Computed values

With r2SCAN meta-GGA, we obtain for Ta3V3C (Fd-3m) an energy of formation of -0.3 eV/atom.
With r²SCAN+U, we obtain for InGaCr2O6 (R3) a volume of 10 Å³/atom.
With r2SCAN meta-GGA, we obtain for PuRh3 (Pm-3m) a states at Fermi level with spin-orbit coupling of 0.88 per eV per atom.
Calculations on Cu2Te (C2/m) with r²SCAN+rVV10 (remark: metallic, and in good metals electrons carry most of the heat) yield a bulk over shear modulus of 1.88, a longitudinal sound speed of 3.03 km/s, a transverse sound speed of 1.69 km/s, a mean sound speed of 1.88 km/s, a Debye temperature of 211 K and a minimum lattice thermal conductivity of 0.51 W/(m K). In experiments on Cu2Te (hexagonal, P6/mmm), the Debye temperature is 220 K.
Calculations on Zr2Ag3 (P4/nmm) with r2SCAN meta-GGA yield an interband ε2 (3 eV) of 10 and an interband ε2 (5 eV) of 8.0.
With r²SCAN+U, we obtain for Pu7SiCl12 (R-3) a nearest neighbours (Pu–Cl) of 2.84 Å and a nearest neighbours (Pu–Si) of 2.86 Å.
Calculations on Co2PtSn4 (R-3m) with r2SCAN meta-GGA yield a volume of 19 Å³/atom.
With r2SCAN meta-GGA, we obtain for CaRhAs2 (I4/mmm) a plasma frequency of 4.92 eV, a rms Fermi velocity of 7.00 ×10⁵ m/s, a resistivity times mean free path of 17.2 ×10⁻¹⁶ Ω m², a lowest plasma frequency of 1.52 eV, a highest plasma frequency of 5.92 eV and a resistivity times mean free path along best axis of 12.2 ×10⁻¹⁶ Ω m².